LaAgS2O8 (P-3m1) was studied in SCAN+rVV10, where its onset energy of strong light absorption (abs. coeff. 10/μm) equals 5.816 eV, its reflectance at 589 nm equals 7.084 %, its index of refraction at 589 nm equals 1.725, its optical constant k at λ = 589 nm equals 0.000, its index of refraction at 193 nm equals 1.961 and its optical constant k at λ = 193 nm equals 0.287.

Within hybrid DFT (HSE06), the (001) surface of OsGa₂ (Fddd) (6.5 Å slab) (remark: doubtful: it includes the strain energy of another functional's geometry) is found to have a surface energy γ of 2.12 J/m^2.